| formula | space group | case | theory | result |
|---|---|---|---|---|
| Ti₂ZnN (001) surface | #63 | film thickness 8.3 Å | r²SCAN | surface energy 1.81 J/m² |
| Ca₃Ag₂Zn | #12 | Cd on the Ag site, 1 of 8 replaced | GGA-PBEsol | substitution energy -0.07 eV |